Computed values

Task: estimate the PBEsol result for tetragonal Cs<sub>2</sub>CuCl<sub>4</sub> (I4/mmm).
Answer: density of states at the Fermi level 0.431 states/eV per atom, spin polarisation near the Fermi level 26.41 % and largest spin moment on one atom 0.288 μB